First-principles data

| formula | space group | system | theory | result |
|---|---|---|---|---|
| ScCo4Al | F-43m | Cu_Co center, 1 out of 16 | r²SCAN | DOS within ~0.4 eV of EF 0.808 states/eV per atom; DOS spin polarization near EF -40.03 %; largest atomic spin magnetic moment 1.741 μB |
| CuGa2PSeS | C222_1 | - | r²SCAN | directionally averaged hole effective mass (harmonic mean) 0.339 m_0; Voigt–Reuss–Hill shear modulus 41.01 GPa; Hill Young's modulus EH 105.2 GPa; mixing energy relative to CuGa2PSe2 and CuGa2PS2 in the I-4m2 structure -0.344 meV per atom; isotropic Poisson ratio (VRH) 0.282; speed of sound (longitudinal, polycrystalline) 5.346 km/s |
| GeSiCSn | Pmm2 | (010) surface, 5.6 Å film | r²SCAN | DOS within ~0.2 eV of EF 0.440 states/eV per atom |
| HfZrSn(10-10) slab | P-62m | t_film = 6.7 Å | GGA-PBEsol | workfunction 3.98 eV |